r2SCAN+U run on FeF4 [Fdd2] finished: formation energy per atom = -2.1 eV/atom